DFT results

hydrogenated amorphous silicon nitride (SiN:H) with 20% H (modelled as Si44N62H26), reaction Si-N + CH3OH → Si-OCH3 + H-N of one molecule with one Si-N bond, at one 1.74 Å bond picked as typical, with the attacked Si bonded to 1 H and 3 N, and the leaving N to 3 Si at angles of 111° and 126° to the bond; r²SCAN+rVV10 (remark: this method missed its lab check on reaction energies; the glass is a bond-switching model; the attacked bond doesn't fully break); reaction energy ΔE referenced to the isolated molecule and the bare glass, negative if favorable 2.10 eV
the reaction MoOCl* → MoO* + Cl* on Mo(110); RPBE//rev-vdW-DF2 (remark: this method puts whole depositions too far uphill); ΔE_rxn (species adsorbed separately) 0.25 eV
bare Ru(0001), reaction [C4H9S]* + AlMe2(OiPr) → Me* + [C4H9S]AlMe(OiPr)* (AlMe2(OiPr) = isopropoxodimethylaluminium) at a full inhibitor layer of butanethiol (bound by BuSH → C4H9S* + ½ H2; 5.7 per nm²), less one molecule per cell,, 1.57 nm² cell; optB88-vdW//r²SCAN+rVV10 (remark: not checked against measurements; the separated products may be too high); energy of the separated products relative to the separated reactants 1.19 eV
amorphous Al2O3 with 7.2×10¹⁴ OH/cm², reaction HfCl4 → HfCl3* + Cl*, 1.11 nm² cell; HSE06-D3(BJ)//r²SCAN+rVV10 (remark: not checked against measurements; one patch of a glass that a learned potential made; other bonds change too; the product is barely a minimum; the slab has a lower form); reaction energy to the adsorbed products, relative to the separated reactants -2.59 eV
pristine W(110), reaction MoCl5 → MoCl5* (between the inhibitors) at a full inhibitor layer of C6H6 (bound by C6H6 → C6H5* + ½ H2; 2.7 per nm²), 1.48 nm² cell; rev-vdW-DF2//r²SCAN+rVV10 (remark: not checked against measurements; the inhibitors move aside, over an unknown barrier); reaction energy to the adsorbed products, relative to the separated reactants -1.60 eV
bare TiN(100), reaction Ru(tmm)(CO)3 → Ru(tmm)(CO)2* + CO* (Ru(tmm)(CO)3 = tricarbonyl(trimethylenemethane)ruthenium) at a full inhibitor layer of acetic acid (bound by AcOH → C2H3O2* + ½ H2; 5.6 per nm²), less one molecule per cell,, 1.78 nm² cell; optB88-vdW//r²SCAN+rVV10 (remark: not checked against measurements); reaction energy to the adsorbed products, relative to the separated reactants -0.23 eV
the reaction CHCHCHCHC* → CHCHCHC* + CH* on Al/Ni-terminated NiAl(110); optB88-vdW//rev-vdW-DF2 (remark: not checked against measurements); ΔE_rxn (species adsorbed separately) 0.44 eV
(110)-oriented silicon terminated with one hydrogen per topmost surface atom, reaction Si-H* + SiH3Cl → Si-SiH2Cl* + H2, 1.25 nm² cell; optB88-vdW//r²SCAN+rVV10 (remark: not checked against measurements); reaction energy to the adsorbed products, relative to the separated reactants -0.27 eV; energy of the separated products relative to the separated reactants -0.21 eV; reaction energy for desorption of the gaseous product 0.06 eV
pristine Cu(111), reaction Hf(NMe2)4 → C8H23HfN4* + H* (by C-H scission; Hf(NMe2)4 = tetrakis(dimethylamido)hafnium) at a full inhibitor layer of CF3COOH (bound by CF3COOH → C2O2F3* + ½ H2; 6.1 per nm²), 1.48 nm² cell; optB88-vdW//r²SCAN+rVV10 (remark: not checked against measurements; a product has no bond to the surface, and might desorb; a surface atom is drawn up, over an unknown barrier; the inhibitors move aside, over an unknown barrier); reaction energy to the adsorbed products, relative to the separated reactants -0.38 eV
reaction Co(acac)3* → Co(acac)2* + acac* on Si-terminated CoSi2(111), acac: acetylacetonate; r²SCAN+rVV10//rev-vdW-DF2 (remark: this method puts whole depositions too far uphill); ΔE_rxn (species adsorbed separately) -1.40 eV
otherwise H-terminated Si(001)-(2×1) with a top layer of Ge, reaction SiH2* → Si* + H2(g) (elimination from an adsorbed fragment; the group's H leaves with one of its own H atoms) bridging the two atoms of one dimer (Ge and Ge), 2.36 nm² cell; ωB97M-V//r²SCAN+rVV10 (remark: not checked against measurements); ΔE to the non-interacting products (reaction energy) 1.64 eV; energy change of reaction up to the adsorbed products 1.59 eV; energy cost of desorbing the gaseous product from the surface 0.05 eV
H2(a) → 2 H(a), RhAl(110), Al/Rh termination; optB88-vdW//rev-vdW-DF2 (remark: not checked against measurements); ΔE_rxn (species adsorbed separately) -0.45 eV
otherwise H-terminated 4H-SiC(0001) with bilayer steps, reaction C2H5* → H* + C2H4(g) (β-hydride elimination; the group's β H atom goes to the C atom that bore the alkyl) at two neighbouring atoms of a step's edge (C-C2H5 and C-H), 2.62 nm² cell; rev-vdW-DF2//r²SCAN+rVV10 (remark: not checked against measurements); ΔE to the non-interacting products (reaction energy) 0.49 eV; energy change of reaction up to the adsorbed products 0.25 eV; energy cost of desorbing the gaseous product from the surface 0.24 eV
amorphous SiO2 with 4.1×10¹⁴ OH/cm², reaction [C2F3O2]* + Mo(CO)6 → [C2F3O2]Mo(CO)5* + CO at a full inhibitor layer of CF3COOH (bound by CF3COOH + OH* → C2O2F3* + H2O; 3.4 per nm²), less one molecule per cell,, 1.45 nm² cell; optB88-vdW//r²SCAN+rVV10 (remark: not checked against measurements; one patch of a glass that a learned potential made; the slab has a lower form); reaction energy to the adsorbed products, relative to the separated reactants 0.33 eV
a-Si3N4 with 4.3 NH2/nm² and 4.3 NH/nm², reaction CoCp(CO)2 → CoC7H5O2* (in which the surface's Si-N bond parts; CoCp(CO)2 = dicarbonyl(cyclopentadienyl)cobalt), 1.16 nm² cell; r²SCAN+rVV10 (remark: not checked against measurements; its edge-sharing tetrahedra may be unusually reactive; one patch of a glass that a learned potential made; the slab has a lower form); energy change from isolated reactants to adsorbed products, surface annealed -0.81 eV
decomposition of C2H4* into 2 CH2* over the Ru/Si-terminated (110) surface of RuSi in the CsCl structure; optB88-vdW//rev-vdW-DF2 (remark: not checked against measurements); ΔE_rxn (species adsorbed separately) 1.24 eV